We ran r²SCAN+rVV10 on rescaled PBEsol geometries on a kink in the A step (close-packed, with a square microfacet) on the (111) surface of Cu in Fm-3m (unreconstructed, from the vicinal (15 13 23) surface with kinks 11.4 Å apart and terraces 8.3 Å wide) (remark: this method missed its lab check; not converged with the slab's thickness or the k-mesh) and found that its estimated mean kink–kink distance for noninteracting thermal kinks at T = 25 °C is 48 nm and its estimated mean kink–kink distance for noninteracting thermal kinks at T = 200 °C is 5.6 nm.